Computed values

r²SCAN predicts that monoclinic PrPmO$_4$ in Cm, no. 8 has a DOS effective mass m$_d$* of the conduction band of 1.6 mₑ, a N$_C$ (300 K) of 5.1e+19 per cm³, an energy separation to the next conduction band of 0.60 eV, an effective mass of a hole (m*$_h$) of 1.6 mₑ, a hole DOS mass m$_{dh}$ of 3.5 mₑ and an effective density of states for holes at T = 300 K of 1.6e+20 per cm³.